Simulation summary

bare Co(0001), Hf(NO3)4 adsorbed, 0.84 nm² cell / transition-state theory on r2SCAN+rVV10 (remark: a lower, reacted state exists) / molecular desorption activation energy from the local Arrhenius slope at 250 °C 2.64 eV / log10 A (s⁻¹), molecular desorption, 250 °C 19.5 / log10 of the rate coefficient for molecular desorption in s⁻¹ at 150 °C -12.0 / log10 of the rate coefficient for molecular desorption in s⁻¹ at 250 °C -5.9 / log10 of the rate coefficient for molecular desorption in s⁻¹ at 350 °C -1.9 / log10 of the rate coefficient for molecular desorption in s⁻¹ at 450 °C 1.0
amorphous SiO2 with 4.1 OH per nm², (tert-butyl)(dimethylamino)dimethylsilane adsorbed, 1.45 nm² cell / transition-state theory on rev-vdW-DF2//r2SCAN+rVV10 (remark: not checked against measurements; one patch of a glass that a learned potential made; the slab has a lower form) / molecular desorption activation energy from the local Arrhenius slope at 250 °C 0.91 eV / log10 of the rate coefficient for molecular desorption in s⁻¹ at 150 °C 8.5 / log10 of the rate coefficient for molecular desorption in s⁻¹ at 250 °C 10.6 / log10 of the rate coefficient for molecular desorption in s⁻¹ at 350 °C 12.0 / log10 of the rate coefficient for molecular desorption in s⁻¹ at 450 °C 13.0
bare (100) face of TiN, (benzene)(1,3-cyclohexadiene)ruthenium adsorbed on a full inhibitor layer of bis(dimethylamino)dimethylsilane (bound by SiMe2(NMe2)2 → SiC4H12N* + C2H6N*; 1.1 per nm²), less one molecule per cell,, 1.78 nm² cell / transition-state theory on optB88-vdW//r2SCAN+rVV10 (remark: not checked against measurements; with estimated vibrations) / molecular desorption activation energy from the local Arrhenius slope at 250 °C 0.93 eV / log10 of the rate coefficient for molecular desorption in s⁻¹ at 150 °C 6.8 / log10 of the rate coefficient for molecular desorption in s⁻¹ at 250 °C 8.9 / log10 of the rate coefficient for molecular desorption in s⁻¹ at 350 °C 10.3
a-Si3N4 with 4.3 NH2/nm² and 4.3 NH/nm², tricarbonyl(trimethylenemethane)ruthenium adsorbed on a full inhibitor layer of HCOOH (bound by HCOOH + NH2* → CHO2* + NH3; 4.3 per nm²), 1.16 nm² cell / transition-state theory on r2SCAN+rVV10 (remark: not checked against measurements; one patch of a glass that a learned potential made; the slab has a lower form; with estimated vibrations) / molecular desorption activation energy from the local Arrhenius slope at 250 °C 0.51 eV / log10 A (s⁻¹), molecular desorption, 250 °C 17.6 / log10 of the rate coefficient for molecular desorption in s⁻¹ at 150 °C 11.4 / log10 of the rate coefficient for molecular desorption in s⁻¹ at 250 °C 12.6
clean (110) surface of tungsten, dicarbonyl(cyclopentadienyl)cobalt adsorbed, 1.13 nm² cell / transition-state theory on rev-vdW-DF2//r2SCAN+rVV10 (remark: this method missed its lab check on desorption; the adsorbed molecule has a nearly broken bond) / molecular desorption activation energy from the local Arrhenius slope at 250 °C 4.67 eV / log10 of the rate coefficient for molecular desorption in s⁻¹ at 150 °C -35.5 / log10 of the rate coefficient for molecular desorption in s⁻¹ at 250 °C -24.8 / log10 of the rate coefficient for molecular desorption in s⁻¹ at 350 °C -17.7 / log10 of the rate coefficient for molecular desorption in s⁻¹ at 450 °C -12.5
non-crystalline Al2O3 with 7.2 surface OH groups per square nanometer, Mo(CO)6 adsorbed on a full inhibitor layer of ethanethiol (bound by EtSH + OH* → C2H5S* + H2O; 4.5 per nm²), 1.11 nm² cell / transition-state theory on ωB97M-V//r2SCAN+rVV10 (remark: not checked against measurements; one patch of a glass that a learned potential made; the slab has a lower form; with estimated vibrations) / molecular desorption activation energy from the local Arrhenius slope at 250 °C 0.44 eV / log10 of the rate coefficient for molecular desorption in s⁻¹ at 150 °C 11.1 / log10 of the rate coefficient for molecular desorption in s⁻¹ at 250 °C 12.2 / log10 of the rate coefficient for molecular desorption in s⁻¹ at 350 °C 12.8
bare Ru(0001), acetylacetone (enol) adsorbed, 1.01 nm² cell / transition-state theory on rev-vdW-DF2//r2SCAN+rVV10 (remark: this method missed its lab check on desorption) / molecular desorption activation energy from the local Arrhenius slope at 250 °C 1.70 eV / log10 of the rate coefficient for molecular desorption in s⁻¹ at 150 °C -0.2 / log10 of the rate coefficient for molecular desorption in s⁻¹ at 250 °C 3.7 / log10 of the rate coefficient for molecular desorption in s⁻¹ at 350 °C 6.3 / log10 of the rate coefficient for molecular desorption in s⁻¹ at 450 °C 8.2
clean (110) surface of molybdenum, MoCl5 adsorbed on a full inhibitor layer of butyl(dimethylamino)dimethylsilane (bound by SiMe2(nBu)(NMe2) → SiC8H20N* + ½ H2; 2.0 per nm²), less one molecule per cell,, 1.54 nm² cell / transition-state theory on rev-vdW-DF2//r2SCAN+rVV10 (remark: not checked against measurements; with estimated vibrations) / molecular desorption activation energy from the local Arrhenius slope at 400 °C 6.11 eV / log10 of the rate coefficient for molecular desorption in s⁻¹ at 250 °C -40.8 / log10 of the rate coefficient for molecular desorption in s⁻¹ at 400 °C -27.7 / log10 of the rate coefficient for molecular desorption in s⁻¹ at 550 °C -19.4
clean (100) surface of copper, HfCl4 adsorbed, 1.01 nm² cell / transition-state theory on r2SCAN+rVV10 / molecular desorption activation energy from the local Arrhenius slope at 250 °C 1.60 eV / log10 A (s⁻¹), molecular desorption, 250 °C 17.0 / log10 of the rate coefficient for molecular desorption in s⁻¹ at 150 °C -2.1 / log10 of the rate coefficient for molecular desorption in s⁻¹ at 250 °C 1.6 / log10 of the rate coefficient for molecular desorption in s⁻¹ at 350 °C 4.1 / log10 of the rate coefficient for molecular desorption in s⁻¹ at 450 °C 5.8
hydroxylated monoclinic HfO2(-111) slab with a terminal OH density of 2.3 nm⁻² and a bridging OH density of 2.3 nm⁻², MoO2Cl2 adsorbed, 1.31 nm² cell / transition-state theory on ωB97M-V//r2SCAN+rVV10 (remark: not checked against measurements) / molecular desorption activation energy from the local Arrhenius slope at 250 °C 2.30 eV / log10 of the rate coefficient for molecular desorption in s⁻¹ at 150 °C -8.9 / log10 of the rate coefficient for molecular desorption in s⁻¹ at 250 °C -3.7 / log10 of the rate coefficient for molecular desorption in s⁻¹ at 350 °C -0.1 / log10 of the rate coefficient for molecular desorption in s⁻¹ at 450 °C 2.4
clean (001) surface of C54-type TiSi2, MoO2Cl2 adsorbed on a full inhibitor layer of 3-hexyne (bound by hexyne → C6H9* + H*; 2.6 per nm²), less one molecule per cell,, 1.57 nm² cell / transition-state theory on optB88-vdW//r2SCAN+rVV10 (remark: not checked against measurements; its electronic state is in doubt; the slab has a lower form; with estimated vibrations) / molecular desorption activation energy from the local Arrhenius slope at 400 °C 4.37 eV / log10 of the rate coefficient for molecular desorption in s⁻¹ at 250 °C -24.3 / log10 of the rate coefficient for molecular desorption in s⁻¹ at 400 °C -14.8 / log10 of the rate coefficient for molecular desorption in s⁻¹ at 550 °C -8.9